First-principles data

With DFT (r2SCAN), we obtain for V migration by the vacancy mechanism in Ta2C (space group P-3m1) (on Ta's site, paired with a vacancy of Ta) a magnetic moment of V in the lowest-energy state of 0.46 μ_B, a relaxation volume Ω_rel of the lowest-energy state of -5.6 Å³ and a shortest V–C interatomic distance in the most stable configuration of 2.06 Å. Calculations on a vanadium-on-Ta substitution in Ta4N3 (space group I4/mmm) (rocksalt superstructure with ordered vacancies, minimum over the inequivalent sites) with PBEsol on r2SCAN geometries yield a magnetic moment on the V atom of 0 μ_B.